| Formula | Space group | Theory | Result |
|---|---|---|---|
| lanthanum bismuthide | Fm-3m, #225 | r2SCAN+rVV10 | mean Bader basin volume V_Bader of La 25.2 Å3; mean Bader basin volume V_Bader of Bi 47.5 Å3 |
| intermetallic Ho2Zn17 | P63/mmc, #194 | r2SCAN meta-GGA | maximum ρλ over the transport axes 21.5 ×10⁻¹⁶ Ω m² |
| C10H12F6NO2P | P-1 | r2SCAN+rVV10 | cell volume per atom 9.1 Å3/atom |
| Li4HfVO6 | C2 | r2SCAN+U shifted to the HSE06 gap | direct absorption onset at α = 1 μm⁻¹ 3.12 eV; calculated onset–gap separation (E_onset − E_gap) 0.05 eV; direct absorption onset at α = 10 μm⁻¹ 4.76 eV; direct absorption coefficient at 589 nm 0.00 per μm; ideal solar cell efficiency η (thickness L = 0.5 μm, direct absorption) 1.4 % |
| CH3NdO7S | P41, #76 | r2SCAN+rVV10 | electron effective mass mn* (density of states) 7.5 mₑ; electron effective density of states (Nc) at 300 K 5.2e+20 per cm³; spacing of the two lowest CBs 0.01 eV; mh 4.1 mₑ; DOS effective mass m*_DOS (holes) 3.6 mₑ; NV (300 K) 1.7e+20 per cm³ |
| ordered Cs0.5Rb0.5CaP | P4mm, #99 | r2SCAN+rVV10 shifted to the HSE06 gap | zero-frequency electronic refractive index 2.31; electronic contribution to the dielectric constant 5.35; real refractive index (589 nm) 2.56; birefringence in the long-wavelength limit 0.006; Δn at 589 nm 0.020; direct absorption onset at α = 1 μm⁻¹ 2.81 eV |
| BiNiNpO6 (bismuth nickel neptunium oxide) | P-31c, #163 | r2SCAN+U shifted to the HSE06 gap | zero-frequency electronic refractive index 2.47; electronic contribution to the dielectric constant 6.09; real refractive index (589 nm) 2.66; birefringence in the long-wavelength limit 0.035; Δn at 589 nm 0.084; direct absorption onset at α = 1 μm⁻¹ 1.87 eV |
| ZnMo2O7 | P21 | r2SCAN meta-GGA | formation energy -1.95 eV atom⁻¹ |
| MnSnF4 | C2 | r2SCAN+U+rVV10 | 2p-projected electron count per F site in the occupied bands 5.7; mean energy of the filled fluorine 2p states measured from the valence band edge -4.47 eV |
| Mg2AgN (magnesium silver nitride) | Cmcm, #63 | r2SCAN meta-GGA | intensity reflection coefficient at 450 nm 46 %; intensity reflection coefficient at 550 nm 54 %; intensity reflection coefficient at 633 nm 61 %; intensity reflection coefficient at 650 nm 62 % |
| Mg8Ir2Ga | C2/m | r2SCAN meta-GGA | plasma frequency ωp 3.81 eV; rms band velocity at the Fermi level 5.86 ×10⁵ m/s; interconnect figure of merit ρλ 21.4 ×10⁻¹⁶ Ω m²; ωp,min 3.24 eV; largest principal value of ωp 4.08 eV; resistivity–mean free path product along the best axis 19.1 ×10⁻¹⁶ Ω m² |
| K4BaP2S8 | Ibam, #72 | r2SCAN+rVV10 | electric field gradient Vzz at Ba 1.59 ×10²¹ V/m²; quadrupole asymmetry parameter for barium 0.34; modulus of the barium nuclear quadrupole coupling e²Qq/h 9.06 MHz; position of the highest-frequency peak in the barium NQR spectrum 4.61 MHz; electric field gradient Vzz at P 1.35 ×10²¹ V/m²; quadrupole asymmetry parameter for phosphorus 0.76 |
| Sr2MnInTe5 (strontium manganese indium telluride) | Cmc21, #36 | r2SCAN+rVV10 | manganese site moment 4.21 μ_B |
| intermetallic Y5PdIn4 | P4/mmm, #123 | r2SCAN meta-GGA | modulus of rigidity (G) 28.6 GPa; E 75.1 GPa; Poisson ratio 0.31; mass density 6.59 g/cc; bulk modulus (K) 66.7 GPa; universal anisotropy factor AU 1.4 |
| TlBa2YF8 (thallium barium yttrium fluoride) | I-4m2, #119 | r2SCAN meta-GGA | formation energy -3.87 eV atom⁻¹ |
| LaAgSe2 (lanthanum silver selenide) | R-3m, #166 | r2SCAN+rVV10 | electric field gradient Vzz at Ag 2.06 ×10²¹ V/m²; quadrupole asymmetry parameter for silver 0.00; electric field gradient Vzz at La 6.03 ×10²¹ V/m²; quadrupole asymmetry parameter for lanthanum 0.00; modulus of the lanthanum nuclear quadrupole coupling e²Qq/h 30.0 MHz; position of the highest-frequency peak in the lanthanum NQR spectrum 6.44 MHz |
| SrGeO2S | Cmcm, #63 | r2SCAN meta-GGA | electric field gradient Vzz at S 13.4 ×10²¹ V/m²; quadrupole asymmetry parameter for sulfur 0.12; modulus of the sulfur nuclear quadrupole coupling e²Qq/h 22.5 MHz; position of the highest-frequency peak in the sulfur NQR spectrum 11.3 MHz |
| VRhPt2 | Amm2 | r2SCAN meta-GGA | V 3d projected DOS at the Fermi level (states/eV per V atom) 1.01; Rh 4d projected DOS at the Fermi level (states/eV per Rh atom) 0.87; Pt 5d projected DOS at the Fermi level (states/eV per Pt atom) 0.54 |
| cadmium manganite | I41/amd, #141 | r2SCAN+U | electron eff. mass (ab plane) 0.88 mₑ; effective electron mass in the c direction 2.7 mₑ |
| RbK2In3Br6 (rubidium potassium indium bromide) | C2/m, #12 | r2SCAN+rVV10 | energy above the convex hull 53 meV atom⁻¹; cohesive energy (E_coh) 2.94 eV atom⁻¹; mass density 3.77 g/cc |
| MgSeO3·6H2O | R3, #146 | r2SCAN + SOC | VB spin splitting 1 meV; magnitude of the conduction-band spin splitting 110 meV |
| Bi5V2O12 (bismuth vanadium oxide) | C2, #5 | r2SCAN+U | average Bader charge of Bi 2.01 e; average Bader charge of V 2.24 e; average Bader charge of O -1.21 e |
| intermetallic YRhBi | P-62m, #189 | r2SCAN meta-GGA | electric field gradient Vzz at Y -2.42 ×10²¹ V/m²; quadrupole asymmetry parameter for yttrium 0.67; electric field gradient Vzz at Bi 20.6 ×10²¹ V/m²; quadrupole asymmetry parameter for bismuth 0.80; modulus of the bismuth nuclear quadrupole coupling e²Qq/h 210 MHz; position of the highest-frequency peak in the bismuth NQR spectrum 33.2 MHz |
| Y2Au3Zn4Al | P-4m2 | r2SCAN meta-GGA | formation energy -0.57 eV atom⁻¹ |